DFT results

single gold atom on the (100) face of platinum / r²SCAN+rVV10 / energy change on exchange with a surface atom 0.348 eV
a single Co adatom on Cu(111) with Mg in a quarter of its top layer / r²SCAN+rVV10 (remark: the added element's arrangement is assumed) / energy change on exchange with a surface atom -0.224 eV